Simulation summary

According to PET-OMat-S (machine-learned potential), the neutral H interstitial in Zn2La intermetallic (Fd-3m) (zinc-rich, 24 atoms/cell) has an E_f of 0.09 eV.
According to MACE-MPA-0 (machine-learned potential), neutral Ga on the Cu site in copper gallium aluminum oxide (Cu2GaAlO4) (P-3m1) (relative to the pure elements, supercell of 32 atoms) has an E_f of 0.03 eV.
According to DFT-PBE, a neutral Ge-site vacancy (next to 3 Ge and 1 Si) in SnGeSi (P3m1) (relative to the pure elements, supercell of 36 atoms) has an E_f of 2.45 eV.
At the SevenNet-0 (machine-learned potential) level, a neutral F-site vacancy (site 3 of 4) in sodium silver fluoride (Na5AgF6) (P2/m) (relative to the pure elements, supercell of 24 atoms) shows an E_f of 4.45 eV.
At the DFT-r2SCAN level, a neutral In-site vacancy (site 3 of 6) in In6PAs5 (Cm) (relative to the pure elements, supercell of 36 atoms) shows an E_f of 3.91 eV.
According to SevenNet-l3i5 (machine-learned potential), a neutral Se-site vacancy in HgCdSeTe (Pmm2) (relative to the pure elements, supercell of 32 atoms) has an E_f of 1.92 eV.
At the DFT-PBE level, neutral Al on the Cu site in Hf2CuAl3 intermetallic (R-3m) (relative to the pure elements, supercell of 24 atoms) shows an E_f of -0.31 eV.
According to SCAN, the neutral O interstitial in TiAl2 intermetallic (Cmmm) (aluminum-rich, 36 atoms/cell) (remark: doubtful: it includes the strain energy of another functional's geometry) has an E_f of -2.89 eV.
According to MACE-MPA-0 (machine-learned potential), a neutral Mg-site vacancy (site 2 of 2) in magnesium zinc oxide (Mg3Zn2O5) (R-3m) (relative to the pure elements, supercell of 40 atoms) has an E_f of 5.63 eV.
At the LAK level, a neutral S-site vacancy (site 1 of 4) in niobium tungsten tin sulfide (NbW2SnS8) (P-6m2) (relative to the pure elements, supercell of 36 atoms) (remark: doubtful: it includes the strain energy of another functional's geometry) shows an E_f of 3.50 eV.
According to DFT-PBEsol, a neutral Al-site vacancy in aluminum arsenide (AlAs) (arsenic-rich, 54 atoms/cell) (remark: doubtful: it includes the strain energy of another functional's geometry) has an E_f of 3.02 eV.
At the DFT-PBE level, a neutral Te vacancy (site 5 of 5) in Sb4SeTe5 (P1) (30-atom cell, from the pure elements) shows an E_f of 1.39 eV.
According to DFT-PBE, a neutral N-site vacancy (next to 4 Nb and 2 V) in niobium vanadium nitride (Nb2VN3) (Pmn21) (relative to the pure elements, supercell of 24 atoms) has an E_f of 3.98 eV.
According to DFT-PBE, a neutral Si-site vacancy in Ge3Si (R-3m) (silicon-rich, 72 atoms/cell) has an E_f of 2.32 eV.
According to DFT-PBEsol, a neutral Sb vacancy (site 4 of 4) in a sheet of Sb4AsTe4Br (20-atom cell, from the pure elements) has an E_f of 1.25 eV.
At the DFT (LDA) level, a neutral Te-site vacancy in SnGeSTe (R3m) (relative to the pure elements, supercell of 28 atoms) (remark: doubtful: it includes the strain energy of another functional's geometry) shows an E_f of 2.34 eV.